DFT results

Within r²SCAN+U, gillespite (FeBaSi$_4$O$_{10}$) is found to have a shortest Si–O distance of 1.59 Å, a shortest Fe–O distance of 2.00 Å and a shortest Ba–O distance of 2.73 Å.

triclinic LiCo(SO$_4$)F (lithium cobalt fluorosulfate) (P-1) was studied in r²SCAN+U, where its shortest S–O distance equals 1.47 Å, its shortest Li–F distance equals 1.82 Å and its shortest Co–F distance equals 1.99 Å.

Within DFT (r2SCAN), IrSbP (P21/c) is found to have a shortest Ir–P distance of 2.35 Å and a shortest Sb–P distance of 2.56 Å.

Within DFT (r2SCAN), tetragonal Ag$_3$AsS$_4$ (silver tetrathioarsenate) (I-42m) is found to have a shortest As–S distance of 2.20 Å and a shortest Ag–S distance of 2.53 Å.

Within r²SCAN+U, triclinic VBaO$_3$ (P1) is found to have a shortest V–O distance of 1.78 Å and a shortest Ba–O distance of 2.77 Å.

delafossite-type copper tantalum nitride was studied in DFT (r2SCAN), where its shortest Cu–N distance equals 1.85 Å and its shortest Ta–N distance equals 2.10 Å.

Within r²SCAN+rVV10, rhombohedral SrCs$_4$I$_6$ (R-3c) is found to have a shortest Sr–I distance of 3.27 Å and a shortest Cs–I distance of 3.78 Å.

triclinic SrMo$_2$O$_{11}$Se$_2$ (P-1) was studied in r²SCAN+rVV10, where its shortest Se–O distance equals 1.66 Å, its shortest Mo–O distance equals 1.71 Å and its shortest Sr–O distance equals 2.51 Å.